First-principles data

silicon (Si), Ge<sub>Si</sub>–Au<sub>Si</sub> complex, charge 0, spin 3/2, about C3v symmetry, nucleus: Si with 4 Si at 2.35 to 2.36 Å, 5.91 Å from the atom with the most spin, mean of 3 alike
functional: r2SCAN on HSE06 geometries
remark: the ground state is unsure; the isotropic part lacks core polarization
isotropic ²⁹Si hyperfine coupling a: -8.72 MHz
axial ²⁹Si hyperfine coupling b (A∥ = a + 2b): -1.57 MHz

γ-InSe (R3m) with Br on 6.25% of the Se sites (1.1×10²¹ cm⁻³), bulk layered crystal, periodic array of neutral dopants, site beside 3 In (in its layer's upper half, along z), at the undoped r2SCAN+rVV10 lattice, site symmetry 3m, no spin-orbit coupling
functional: TASK on r2SCAN+rVV10 geometries
remark: not checked against measurements; another form is close in energy, and other methods may prefer it; other states lie between the host-like edges; its carriers are neither clearly free nor bound
calculated change in the band gap on doping (between the host-like band edges): 0.067 eV